- cleavage of the Si-O bond of Si(OH)2-O by HF with H3PO4 in aqueous solution, ring Si(OH)2O(SiH2O) (cluster model of strained SiO2), 3 additional explicit water molecules, 1 M preassociated etchant, associative pathway: B3LYP-D4/C-PCM (remark: this method missed its lab check) G(top) − G(bottom) at 25 °C for the two points that set the ωB97M-V barrier 16.2 kJ/mol
- clean Si0.25Ge0.75(001)-2×1, gain peak (mostly the antisymmetric C-H stretch of CH3 bonded to Si) in the infrared difference spectrum (after less before, reacting groups only, field normal to the surface, 20 cm-1 line width) of the step SiH3CH3(g) → SiH2CH3* + H* (at the two atoms of one dimer (bare Si and bare Si)), 2.5 nm² cell: r2SCAN+rVV10 (remark: not checked against measurements; the product may have lower forms) IR intensity gained per cell (single-line equivalent at equal height) 3.1 km/mol
- Hf(NMe2)4 adsorbed on bare anatase TiO2(001), coverage 0.78 per nm², reacted: split into HfC6H18N3 (on O and Ti) and C2H6N (on Ti), 1 Hf-N bond opened: ωB97M-V//r2SCAN+rVV10 (remark: not checked against measurements; the real surface's reconstruction is left out; the surface is metastable, as it has a lower form; other products may be lower) reactive adsorption energy relative to the gas-phase molecule (negative = exothermic) -5.47 eV
- the reaction Al(C2H5)3Cl* → Al(C2H5)3* + Cl* on Al-terminated NiAl(100): rev-vdW-DF2 (remark: this method puts whole depositions too far uphill) ΔE_rxn (species adsorbed separately) -0.11 eV
- gaseous ReMe4, name: tetramethylrhenium: binary-encounter-Bethe (BEB) theory on G0W0 levels//ωB97X-D3(BJ) (remark: not checked against measurements) total cross section for ionization by electron impact at 50 eV 21.1 Å², total cross section for ionization by electron impact at 70 eV 21.7 Å², total cross section for ionization by electron impact at 100 eV 20.7 Å², total cross section for ionization by electron impact at 200 eV 16.0 Å², total cross section for ionization by electron impact at 500 eV 9.19 Å², total cross section for ionization by electron impact at 1000 eV 5.52 Å²
- the aqueous cleavage of the Si-N bond of SiF3-N(SiH3)2 (a cluster model of silicon nitride) by HF, 4 further explicit waters, etchant at 1 mol/L, associative path: ωB97M-V/C-PCM//B3LYP-D4 (remark: this method missed its lab check; in ωB97M-V/SMD it lies below a neighboring minimum, so is no barrier from that side) free energy of TS1 (Si–F formation with H transfer) relative to the isolated reactants at 25 °C 42.5 kJ/mol
- a-Ta2O5 with OH coverage of 4.7 nm⁻², adsorbed product of the step O-Hf(NEtMe)3* + H2O → O-Hf(NEtMe)2(OH)* + HNEtMe (earlier: Hf(NEtMe)4 binds at O-H and loses NEtMe as HNEtMe), coverage = 0.79/nm2: r2SCAN on r2SCAN+rVV10 geometries (remark: one small patch, and a learned potential made the glass; the surface is metastable, as it has a lower form; the product may have lower forms) change in the vacuum energy level from the adsorbate-free to the adsorbate-covered surface -0.09 eV
- (Mg, Sn)-codoped w-AlN with Mg on 25% and Sn on 25% of cation sites, cell relaxed to zero stress, single Al24Mg12Sn12N48 SQS, lowest-energy polarization inversion path found with no imposed uniformity, 48 f.u.: r2SCAN+rVV10 saddle-point volume per cation site 24.45 Å³, transition-state c/a ratio 1.607, calculated energy gap (at the transition state) 0.86 eV
- 3C-SiC, Au_Si, 3C polytype, charge -2, spin 1/2, about Cs symmetry, nucleus: C with 4 Si at 1.87 to 1.91 Å, 2.92 Å from the atom with the most spin, mean of 2 alike: PBEsol on HSE06 geometries ¹³C isotropic hyperfine parameter a_iso 14.0 MHz, dipolar ¹³C hyperfine coupling constant T (A∥ = a_iso + 2T) 2.83 MHz, net unpaired spin inside the atomic Voronoi polyhedron 0.027 electrons
- gas-phase reaction ZrCpCl3 → ZrCpCl2 + Cl: a collision-limit estimate on ωB97M-V//PBE0-D3(BJ) (remark: not checked against measurements) upper-bound log10 k(p→∞) at 200 °C, with k in s⁻¹ -33.6, upper-bound log10 k(p→∞) at 300 °C, with k in s⁻¹ -24.8, upper-bound log10 k(p→∞) at 400 °C, with k in s⁻¹ -18.7
- Ni(CH2CHCH2)2* → Ni(CH2CHCH2)* + CH2CHCH2* on H-precovered, Si-terminated NiSi2(111) (7.8 H/nm²), slab area 1.15 × 10⁻¹⁴ cm² per cell: harmonic transition-state theory on rev-vdW-DF2 (remark: this method missed its lab check on clean surfaces' barriers; may be too fast, as any rise to the separated fragments isn't counted) base-10 logarithm of the reaction probability per incident gas molecule at 300 °C, if not blocked by the layer 0.0
- GaN, nearest-neighbor Ca_Ga–P_N pair, μ_tot(q = +1) = 0 μB, μ_tot(q = 0) = 1 μB, q = +1 in a metastable atomic configuration: DFT-HSE06 (remark: it has rearranged away from the named sites; the carrier changes its orbital on the way; one vibration describes it poorly; from an extrapolated curve; such barriers missed their lab check, and real ones can be far lower) classical electron capture barrier at charge +1 from the configuration coordinate diagram 0.07 eV, Eb,p (classical, CC diagram, q = 0 before capture) 0.35 eV
- non-crystalline Ga-Zn oxide of metal composition Ga:Zn = 5:1, Zn atom (bonded to 4 O; 2.82 Å from the defect) at interstitial H (charge -1; as H on metal; nearest metals Zn at 1.7 Å, Ga at 1.7 Å, Zn at 2.8 Å, Ga at 3.1 Å and Ga at 3.1 Å): LAK on r2SCAN geometries (remark: such values missed their lab check; a learned potential made the glass; usually not the lowest form at this charge) ⁶⁷Zn quadrupolar coupling constant C_Q -17.3 MHz
- decomposition of surface-bound N2H4 to surface-bound NH2NH and H on Ir(211) with 9.1 coadsorbed NH per nm², slab area 1.09 × 10⁻¹⁴ cm² per cell: harmonic transition-state theory on RPBE//rev-vdW-DF2 (remark: the layer rearranges into a higher form than its reference, and a lower one may exist; any barrier to entering the layer is left out) base-10 logarithm of the reaction probability per incident gas molecule at 300 °C, if not blocked by the layer -11.6
- near-interfacial V_Si center in an Al2O3-on-Si(001) stack, 0.4 Å into the Si from interface 2, the lower (001) face of Si against Al2O3, at a site bonded to 2 O + 2 Si: DFT-r2SCAN (remark: one site in one model; includes a wider rearrangement of the stack; not converged with the cell's size; the same calculation in HSE06 missed its lab check) Et − Ev (0/-1), Si 0.21 eV, Et − Ev (-1/-2), Si 0.60 eV
- bare Ta(110), surface Ta atom (bonded to 10 Ta, and to 2 Cl of the adsorbate; 0.1 Å above the adsorbate-free surface's top heavy atom) beside the adsorbed product of the step HfCl4 → HfCl3* + Cl*, coverage 0.81 per nm²: r2SCAN on r2SCAN+rVV10 geometries (remark: the product may have lower forms) initial-state Bader charge of Ta (no core hole) 0.18 e, Bader charge of Ta with the core hole (hole charge included) -0.49 e
- hexagonal BN, nearest-neighbor C_B–Mg_B pair, at the measured lattice, charge -1, spin 1/2, about C1 symmetry, nucleus: B with 3 N at 1.43 to 1.44 Å, 2.47 Å from the atom with the most spin: r2SCAN on HSE06 geometries (remark: this charge is never the stable one) e²qQ/h for ¹¹B 3.58 MHz, net unpaired spin inside the atomic Voronoi polyhedron 0.026 electrons
- low-density a-InGaZnO4 (ρ = 5.24 g/cm³), O atom (bonded to 2 In and 1 Ga; 3.11 Å from the defect) at an O vacancy with one H 2.4 Å away (charge -1; as H on metal; the missing O was bonded to 1 Ga and 2 Zn; the metals nearest to the vacant site are Zn at 1.5 Å, Ga at 1.6 Å, Zn at 1.6 Å, Zn at 3.5 Å and Ga at 3.6 Å): HSE06 on r2SCAN geometries (remark: such values missed their lab check; a learned potential made the glass; metals trap two of the electrons, and in HSE06 such forms are almost never as stable as charge +1) ¹⁷O quadrupole coupling constant (C_Q) 4.55 MHz
- AlN, Ta_Al, charge 0, spin 1, about C3v symmetry, nucleus: N with 3 Al at 1.87 to 1.88 Å and 1 Ta at 2.21 Å, 2.21 Å from the atom with the most spin: DFT-HSE06 PAW-sphere p spin population of the atom 0.007 electrons
- Cl transfer to the surface (SiCl4* → SiCl3* + Cl*) on the Si-terminated (112) slab of tetragonal WSi2 with a preadsorbed N layer of 7.2 atoms nm⁻², slab area 1.24 × 10⁻¹⁴ cm² per cell: harmonic transition-state theory on rev-vdW-DF2 (remark: this method missed its lab check on clean surfaces' barriers; the barrier may be too high, as the path starts above the reactants' lowest state; the saddle has no imaginary mode on a rigid slab; the surface itself rearranges; the layer rearranges into a higher form than its reference, and a lower one may exist) base-10 logarithm of the reaction probability per incident gas molecule at 300 °C, if not blocked by the layer -10.9
- galena (PbS) (Fm-3m), As on Pb's site, with the pure elements as reservoirs: r2SCAN+rVV10 with HSE06 band edges (remark: not checked against measurements) formation energy (EF = Eg/2) 1.67 eV, q minimizing the formation energy E_f(q) at EF = Eg/2 above the VBM 1 e
- added Be atom in a-Ti38B25N37, initial guess: largest voids, structure relaxed, mean across sites: PBEsol on r2SCAN geometries (remark: the same calculation in r2SCAN missed its lab check; a learned potential made the glass; some hops end in hardly any well; single hops understate the barrier to diffusion) migration barrier of the lowest-energy single hop, relative to its starting site 1.11 eV, transition-state solution energy for the easiest hop, relative to bulk beryllium 0.62 eV
- CoCp2 adsorbed on fluorinated monoclinic ZrO2(-111), with 18.0 F per nm², coverage 0.75 per nm², intact: rev-vdW-DF2//r2SCAN+rVV10 (remark: not checked against measurements; the gap nearly closes, so it's sensitive to the cell and method; the surface is metastable, as it has a lower form; a bond of the surface opens) E_ads (negative for stable adsorption) -1.29 eV
- gas-phase dissociative ionization e⁻ + BMe2Ph → BMePh⁺ + CH3 + 2 e⁻: B2GP-PLYP-D3(BJ)//ωB97X-D3(BJ) (remark: not checked against measurements) thermodynamic threshold energy at 0 K 10.01 eV